Calculations on Tl$_2$PbNpF$_8$ (I-4m2, tetragonal) with DFT-r2SCAN yield a heat of formation of -3.0 eV/atom.